rMS-RPBEl run on RuSe2 (C2/m), two-dimensional (2D) nanosheet, 1-layer slab finished: CBM depth below vacuum = 4.1 eV